Computed values

## an O vacancy with added NH near the interface of amorphous SiO2 on amorphous InGaZnO4, 1.3 Å into the amorphous InGaZnO4 from interface 1
HISS results
remark: one site in one model; a metastable level in HSE06; the passivant doesn't stay bonded at the defect; the defect moves or rebonds away from this site; an unsure charge correction; the same calculation in HSE06 missed its lab check
(+6/+5) charge transition level above the a-InGaZnO4 VBM: 1.94 eV